## rhombohedral ZrSn2O6 (R-3m)
r2SCAN+rVV10 results
net magnetic moment: 0.00 μB/atom